Calculated properties

Crystal & Space group & Case & Functional & Remark & Result \\
\hline
Sn5Se6 & C2/m, #12 & - & HSE & - & DOS near EF (about ±0.4 eV) 0.337 states/eV per atom \\
WTa3Te8 & P-6m2, #187 & - & MS0 & - & DOS near EF (about ±0.4 eV) 0.567 states/eV per atom \\
Cr3Hf2Ta3C8 & P2/m, #10 & under uniaxial strain of +4.5% in the [001] direction, other dimensions fixed & HISS & - & DOS near EF (about ±0.4 eV) 0.146 states/eV per atom; spin polarization ratio near the Fermi energy 31.48 %; maximum spin magnetic moment on a single atom 2.624 μ_B \\
DyCuPb & P4222, #93 & - & GGA-PBEsol & - & DOS near EF (about ±0.4 eV) 2.062 states/eV per atom; spin polarization ratio near the Fermi energy -70.45 %; maximum spin magnetic moment on a single atom 4.647 μ_B; energy difference ΔE with respect to the F-43m ordered configuration 349.4 meV atom⁻¹ \\
In3Bi6SbAs2 & C2/m & - & GGA-PBEsol & - & DOS near EF (about ±0.4 eV) 0.532 states/eV per atom \\
Sc5Ge3 & P63/mcm, #193 & - & MS0 & doubtful: the average over energy may be far from the value at the Fermi level itself, and can even change the other way & DOS near EF (about ±0.4 eV) 0.554 states/eV per atom \\
RhIn3 & P42/mnm & at 4 GPa & GGA-PBEsol & - & DOS near EF (about ±0.4 eV) 0.279 states/eV per atom \\
Ba2Nb5O9 & P4/mmm & +1.5% biaxial strain in the (100) plane & HSE & - & DOS near EF (about ±0.4 eV) 0.114 states/eV per atom; elastic strain energy 7.651 meV atom⁻¹; average in-plane normal stress (+ tensile, − compressive) 5.906 GPa \\